Simulation summary

Task: estimate the r²SCAN result for RbPbBiF6 [P3].
Answer: volume 15.9 Å³/atom